First-principles data

Al on Zn's site in zinc-blende ZnS [F-43m] was studied in DD-RSH-CAM, where its nearest-neighbour Al–S distance, charge state +1 equals 2.26 Å and its aluminum displacement from the lattice site in the +1 charge state equals 0.01 Å.